First-principles data

Task: estimate the HISS result for interstitially incorporated H close to where an amorphous HfO2 film meets a single layer of WSe2 (5.6 Å from interface 2 in a-HfO2, bonded to 1 O for q = +1 and to 3 Hf for q = -1) (remark: one site in one model; one charge is only metastable; the same calculation in HSE06 missed its lab check).
Answer: transition level above valence band of monolayer WSe2 (+1/0) 3.66 eV and transition level above valence band of monolayer WSe2 (0/-1) -0.13 eV